Computed values

r2SCAN run on niobium iridium gallium antimonide (Nb2Ir2GaSb) [I-42d], for T = 600 K finished: lattice thermal conductivity along the a axis = 9.3 W/(m·K), lattice thermal conductivity along the b axis = 9.3 W/(m·K), κL,c = 8.5 W/(m·K)